Simulation summary

WC run on Al2SiTe (space group I-42d) finished: volume = 26.2 A^3/atom
r2SCAN+SOC run on Al2Au4Sr3 (space group C2/m, no. 12), neutral gold self-interstitial, supercell of 27 atoms finished: average DOS within approximately ±0.4 eV of the Fermi level = 0.465 states/eV per atom
r2SCAN meta-GGA run on Nb4Co2Ag (space group Cmmm) finished: density = 9.173 g/cm³, mean nearest-neighbour distance = 2.578 Å, a-axis lattice constant = 5.036 Å, unit-cell parameter b = 8.643 Å, lattice constant c = 4.969 Å, average distance from Co to its 12 nearest neighbors = 2.726 Å
HSEsol run on ordered Sc0.625In0.375N (space group P2/m, no. 10) finished: calculated largest energy gap near the Fermi level = 1.920 eV, calculated HOMO-LUMO gap = 1.920 eV
r2SCAN+D3(BJ) run on Sb2SSe2 (space group R3m), Br substituting for S, 1 in 7 finished: a-axis lattice constant = 4.052 Å
HSE06 hybrid DFT run on V2O5 (space group P-1, no. 2), vanadium-site rhenium (5-fold site), site fraction 1/8 (remark: doubtful: it includes the strain energy of another functional's geometry) finished: substitutional energy = 3.09 eV
HSE06 hybrid DFT run on Rh3BSn(100) slab (space group I4/mcm, no. 140), 8.6 Å thick film (remark: doubtful: it includes the strain energy of another functional's geometry) finished: surface energy σ = 1.69 J m-2
r2SCAN meta-GGA run on Np(100) slab (space group P4/nmm, no. 129), 6.8 Å thick film finished: surface energy σ = 1.90 J m-2
HSE06 hybrid DFT run on Hf3NbCN2 (space group Imm2), neutral Hf vacancy (site 2 of 3), 35-atom cell, from the pure elements (remark: doubtful: it includes the strain energy of another functional's geometry) finished: formation energy E_f = 2.97 eV
rVV10 run on NbIr (space group P4/mmm), (101) surface, 11.4 Å film (remark: doubtful: it includes the strain energy of another functional's geometry) finished: surface energy σ = 2.44 J m-2
MACE-MPA-0 (machine-learned potential) run on AgSc3Mg2 (space group P4/mmm, no. 123) finished: E_f = -0.11 eV per atom
HSE06+D3 run on AlBr3 (space group C2/m, no. 12) finished: a-axis lattice constant = 6.351 Å, unit-cell parameter b = 11.00 Å, lattice constant c = 6.757 Å, density = 3.938 g/cm³, mean nearest-neighbour distance = 2.495 Å, average distance from Al to its 6 nearest neighbors = 2.495 Å [measured: AlBr3 (P21/c): density = 3.29 g/cm³ (single crystal)]